At the GGA-PBE level, RuCoIr2Si8 (P2/m, no. 10) (at the lattice parameters of RuCoNi2Si8) shows a near-Fermi-level density of states (DOS, window half-width ≈ 0.4 eV) of 0.351 states/eV per atom.